First-principles data

Formula; Case; Theory; Remark; ε(+1/0) − E_VBM at ΔV/V = -1.5% (hydrostatic) [eV]; ε(+1/0) − E_VBM at ΔV/V = +1.5% (hydrostatic) [eV]; ε(+1/0) − E_VBM at +2% biaxial (001) strain [eV]; ε(+1/0) − E_VBM for the lowest-energy orientation under [100] uniaxial stress at -1% strain [eV]; ε(+1/0) − E_VBM for the lowest-energy orientation under [100] uniaxial stress at +1% strain [eV]
wurtzite GaN; Ir-for-Ga substitution (Ir_Ga), minimum-energy configuration at every charge state; hybrid DFT (HSE06); "a doubtful electronic state; not checked against measurements"; 1.953; 1.924; 1.787; 1.930; 1.927